| compound | case | method | remark | electronic reaction energy [eV] | reaction free energy with each gas at 1 bar (200 °C) [eV] | reaction free energy with each gas at 1 bar (300 °C) [eV] | reaction free energy with each gas at 1 bar (400 °C) [eV] |
|---|---|---|---|---|---|---|---|
| reaction MoH2Cp2(g) + 4 SiH3Cl(g) → MoSi2(s) + CpH(g) + 2 SiCl2(g) + 5/2 C2H2(g) + 13/2 H2(g) | - | RPBE//rev-vdW-DF2 | this method missed its lab check, putting depositions too far uphill | 5.89 | 0.88 | -0.07 | -1.01 |
| reaction 1/2 [RuF5]2(g) + 5/4 CH3OH(g) → Ru(s) + 5/4 CO(g) + 5 HF(g) | - | optB88-vdW//rev-vdW-DF2 | this method missed its lab check, putting depositions too far uphill | -1.20 | -4.46 | -5.09 | -5.71 |
| reaction NiCp(NO)(g) + 2/3 Si3H8(g) → NiSi2(s) + 2 C2H2(g) + CO(g) + 5/3 H2(g) + NH3(g) | - | r2SCAN+rVV10//rev-vdW-DF2 | this method missed its lab check, putting depositions too far uphill | 0.94 | -1.80 | -2.34 | -2.88 |
| reaction 3 RhCp(CO)2(g) + 4 SiH3CH3(g) → Rh3Si4(s) + 19/5 CpH(g) + 6 CO(g) + 81/10 H2(g) | - | optB88-vdW//rev-vdW-DF2 | this method missed its lab check, putting depositions too far uphill | 2.58 | -4.49 | -5.75 | -7.03 |
| reaction 1/2 NiSi(s) + SiH2Cl2(g) → 1/2 NiSi2(s) + 1/2 SiCl4(g) + H2(g) | - | RPBE//rev-vdW-DF2 | not checked against measurements | 0.04 | -0.15 | -0.18 | -0.21 |
| reaction 1/2 [CoCl2]2(g) + 8 SiH2Cl2(g) → CoSi2(s) + 6 SiHCl3(g) + 5 H2(g) | - | r2SCAN+rVV10//rev-vdW-DF2 | this method missed its lab check, putting depositions too far uphill | -3.73 | -4.55 | -4.68 | -4.83 |
| reaction Rh(acac)3(g) + 3/2 BH3(g) → Rh(s) + 3/2 BH2OC(CH3)(CHC(CH3)(O))(g) + 3/2 Hacac(g) | Hacac: acetylacetone (enol), acac: acetylacetonate | rev-vdW-DF2 | this method missed its lab check, putting depositions too far uphill | -3.44 | -3.91 | -4.03 | -4.14 |
| reaction Mo(acac)3(g) + 9/2 HCHO(g) → Mo(s) + 9/2 C2H2(g) + 21/2 CO(g) + 21/2 H2(g) | acac: acetylacetonate | r2SCAN+rVV10//rev-vdW-DF2 | this method missed its lab check, putting depositions too far uphill | 25.44 | 8.95 | 6.11 | 3.26 |
| reaction 1/2 [IrCl3]2(g) + 3/4 Si2H6(g) → Ir(s) + 3/2 SiCl2(g) + 9/4 H2(g) | - | r2SCAN+rVV10//rev-vdW-DF2 | this method missed its lab check, putting depositions too far uphill | -1.98 | -3.66 | -3.97 | -4.29 |
| reaction 3 Ir(CH2CHCH2)(CO)3(g) + SiH2Cl2(g) → Ir3Si(s) + 3/2 CH3CHCH2(g) + 3/2 CH2CCH2(g) + 9 CO(g) + 2 HCl(g) | - | optB88-vdW//rev-vdW-DF2 | this method missed its lab check, putting depositions too far uphill | 6.89 | -0.52 | -1.92 | -3.30 |
| reaction Cu(s) + Zn(C2H5)2(g) → CuZn(s) + 3/2 C(s) + 5/2 CH4(g) | - | rev-vdW-DF2 | this method missed its lab check, putting depositions too far uphill | -2.45 | -3.23 | -3.38 | -3.52 |
| reaction TiI4(g) + 4 SiHCl3(g) + 2 H2(g) → TiSi2(s) + 2 SiCl4(g) + 4 HCl(g) + 4 HI(g) | - | r2SCAN+rVV10//rev-vdW-DF2 | this method missed its lab check, putting depositions too far uphill | 6.23 | 4.35 | 3.99 | 3.64 |
| reaction Co(CO)4(g) + SiH3CH3(g) → CoSi(s) + 4 CO(g) + 3/2 H2(g) + CH3(g) | - | optB88-vdW//rev-vdW-DF2 | this method missed its lab check, putting depositions too far uphill | 3.33 | 0.27 | -0.29 | -0.85 |
| reaction 3 Ir(C2H4)2Cp(g) + 5/3 Si3H8(g) → Ir3Si5(s) + 3 CpH(g) + 6 C2H4(g) + 31/6 H2(g) | - | rev-vdW-DF2 | this method missed its lab check, putting depositions too far uphill | -6.32 | -12.42 | -13.61 | -14.78 |
| the reaction Ti(N(CH3)2)2Cl2(g) + 11/6 [AlCl3]2(g) + 9/2 H2(g) → Al3Ti(s) + 2/3 AlCl3(g) + 2 CH3NCH2(g) + 11 HCl(g) | - | optB88-vdW//rev-vdW-DF2 | this method missed its lab check, putting depositions too far uphill | 16.97 | 12.23 | 11.33 | 10.44 |
| reaction 2 Co(CO)3(NO)(g) + 9 AlH(CH3)2(g) → Co2Al9(s) + 2 HCN(g) + 8 CO(g) + 19/2 H2(g) + 14 CH3(g) | - | r2SCAN+rVV10//rev-vdW-DF2 | this method missed its lab check, putting depositions too far uphill | 23.74 | 8.75 | 6.11 | 3.48 |